First-principles data

(100)-oriented SnPd₄ surface (space group Fdd2), 9.6 Å film by HISS (remark: doubtful: it includes the strain energy of another functional's geometry) -> surface energy 1.05 J/m²